First-principles data

rev-vdW-DF2 run on orthorhombic HfO3 in Cmcm, #63, (010) in-plane biaxial strain of -0.5% finished: threshold energy for strong absorption (10 per micrometer) = 5.526 eV, optical reflectivity at a wavelength of 589 nm = 12.95 %, refractive index at 589 nm = 2.124, imaginary part of the refractive index at 589 nm = 0.000, refractive index at 193 nm = 3.023, imaginary part of the refractive index at 193 nm = 0.483
LDA run on monoclinic SnPd2S6 in C2/m, #12 finished: threshold energy for strong absorption (10 per micrometer) = 1.018 eV, optical reflectivity at a wavelength of 589 nm = 52.90 %, refractive index at 589 nm = 3.823, imaginary part of the refractive index at 589 nm = 3.035, refractive index at 193 nm = 1.845, imaginary part of the refractive index at 193 nm = 1.522
HSE06+D3(BJ) run on monoclinic ZrHfO6 in Pm, #6 finished: threshold energy for strong absorption (10 per micrometer) = 7.530 eV, optical reflectivity at a wavelength of 589 nm = 10.46 %, refractive index at 589 nm = 1.956, imaginary part of the refractive index at 589 nm = 0.000, refractive index at 193 nm = 2.313, imaginary part of the refractive index at 193 nm = 0.037
GW (G₀W₀@HSE06) run on HfSn2PtS8 in P3m1, +3.6% biaxial strain in the (0001) plane, other dimensions held finished: threshold energy for strong absorption (10 per micrometer) = 2.371 eV, optical reflectivity at a wavelength of 589 nm = 28.04 %, refractive index at 589 nm = 3.251, imaginary part of the refractive index at 589 nm = 0.012, refractive index at 193 nm = 2.722, imaginary part of the refractive index at 193 nm = 1.815
r2SCAN run on wurtzite-stannite copper zinc silicon sulfide, -0.75% uniaxial strain parallel to [001] finished: threshold energy for strong absorption (10 per micrometer) = 3.218 eV, optical reflectivity at a wavelength of 589 nm = 23.47 %, refractive index at 589 nm = 2.879, imaginary part of the refractive index at 589 nm = 0.044, refractive index at 193 nm = 2.540, imaginary part of the refractive index at 193 nm = 1.542
SCAN0 run on Ba2OTe in P4/nmm, -3% biaxial strain in the (001) plane, other dimensions held finished: threshold energy for strong absorption (10 per micrometer) = 4.406 eV, optical reflectivity at a wavelength of 589 nm = 13.97 %, refractive index at 589 nm = 2.194, imaginary part of the refractive index at 589 nm = 0.000, refractive index at 193 nm = 2.604, imaginary part of the refractive index at 193 nm = 1.196
r²SCAN-L run on cubic HgCdBe6S8 in F-43m, #216 finished: threshold energy for strong absorption (10 per micrometer) = 3.678 eV, optical reflectivity at a wavelength of 589 nm = 19.26 %, refractive index at 589 nm = 2.564, imaginary part of the refractive index at 589 nm = 0.000, refractive index at 193 nm = 3.321, imaginary part of the refractive index at 193 nm = 1.903
TPSS run on monoclinic CdPbSn4Se6 in C2/m, #12 finished: threshold energy for strong absorption (10 per micrometer) = 1.071 eV, optical reflectivity at a wavelength of 589 nm = 57.24 %, refractive index at 589 nm = 5.041, imaginary part of the refractive index at 589 nm = 3.265, refractive index at 193 nm = 1.259, imaginary part of the refractive index at 193 nm = 1.543